DFT results

| formula | space group | case | method | result |
|---|---|---|---|---|
| LiCu3ZrTe4 | P-43m | - | PBEsol | ε(0) 10 |
| Hf₂C | Pnma | - | PBEsol | formation energy from the elements -0.7 eV/atom |
| WAs | Pnma | +3% biaxial strain in the (001) plane | LDA | DOS within ~0.2 eV of E_F 0.448 states/eV per atom |
| K₃TeO₃F₃ | R3 | (0001) biaxial strain, ε_∥ = +3%, ε_⊥ = 0 | HSE06 | electron band mass 0.67 m0 |